1. ScPbIO6 [P312, No. 149]: HSE calculated energy gap 3.32 eV
2. Ag6Al, (101) surface slab, around 9 Å thick, {771} surface in the parent cubic setting: HISS calculated energy gap 0.00 eV
3. TiNb3C2As2 [P3m1, No. 156]: HSE calculated energy gap 0.00 eV
4. Sr2CaMgCl8 [Immm, No. 71]: r²SCAN calculated energy gap 5.40 eV
5. ZrAuGa, (11-20) surface slab, t ≈ 9 Å, outermost Au atoms replaced with Cu: HSEsol calculated energy gap 0.00 eV
6. CoIn5 [I4/mcm], (100) surface, 6.9 Å film: r²SCAN calculated energy gap 0.00 eV
7. BaInSb [Pnma, No. 62], (001) facet, film thickness 9.9 Å: HSEsol calculated energy gap 0.00 eV
8. Mg8Au3Sn2 [Cmmm, No. 65], (010) facet, film thickness 13.7 Å: HSE calculated energy gap 0.00 eV